Au4In in Imma
functional: r²SCAN
mean Bader basin volume V_Bader of Au: 19.3 Å³
mean Bader basin volume V_Bader of In: 15.6 Å³

hexagonal Y₂Cu₃Ga₆ in P6̄2m, #189
functional: r²SCAN
stiffness matrix element C11: 154 GPa
stiffness matrix element C12: 61.2 GPa
stiffness matrix element C13: 74.5 GPa
stiffness matrix element C33: 121 GPa
stiffness matrix element C44: 30.6 GPa

Tl3Cu2F7 in I4/mmm
functional: HSE
calculated lowest direct bandgap: 3.30 eV

rhombohedral YMgZr₂Ir₄ in R3̄m, #166
functional: r²SCAN
450 nm reflectance: 40 %
550 nm reflectance: 42 %
633 nm reflectance: 50 %
650 nm reflectance: 52 %

triclinic La₄Hf₃O₁₂ in P1̄, #2
functional: r²SCAN
bulk modulus: 153 GPa

rhombohedral Am₃O₃S in R3̄, #148
functional: r²SCAN
magnitude of the S quadrupole coupling constant: 4.38 MHz
highest nuclear quadrupole resonance frequency of sulfur: 2.19 MHz

monoclinic Rb₂SrNpTe₄ in P2/m, #10
functional: r2SCAN+rVV10
cell volume per atom: 40 Å^3/atom

monoclinic Tl₂Ni(SeO₃)₂ in C2/m, #12
functional: r2SCAN+U+rVV10
abs(m_spin) on Ni (SOC): 1.66 μB